Relaxed structures from a DFT study of the aqueous cleavage of the Si-O bond of SiF3-OAs(OH)2 (a cluster model of arsenic-doped oxide) by water; 3 further explicit waters

They can include metastable forms and fragments. Learned potentials proposed many of the starting structures.

The products' complex (1 As, 3 F, 10 H, 7 O and 1 Si atoms, singlet), relaxed in B3LYP-D4 in a continuum of water:
22
pbc="F F F"
O 0.742 -2.2 -0.004
As -0.634 -2.853 1.061
O -2.016 -2.07 0.255
O -0.417 -1.546 2.3
Si 1.854 1.43 0.071
F 2.038 2.324 -1.275
F 2.978 0.322 0.466
F 2.627 2.594 0.995
O -0.966 0.784 -2.391
O -2.019 0.64 0.108
O 0.436 1.52 0.923
O 1.126 0.146 -1.003
H 1.047 -2.892 -0.616
H 0.228 -1.836 2.968
H -1.578 0.76 -1.616
H -1.257 0.067 -2.976
H 0.337 0.391 -1.597
H -2.744 1.105 0.552
H -1.181 0.998 0.49
H 0.431 2.159 1.654
H 0.944 -0.768 -0.599
H -1.98 -1.075 0.235
